Computed values

r²SCAN predicts that Fe7Ge4 (Cmcm) has a mean Bader charge (Fe) of 0.19 e and a mean Bader charge (Ge) of -0.33 e.

r²SCAN predicts that Ni₂RuIr₂ (Immm) has a reflectance (450 nm) of 73 %, a reflectance (550 nm) of 76 %, a reflectance (633 nm) of 77 % and a reflectance (650 nm) of 77 %.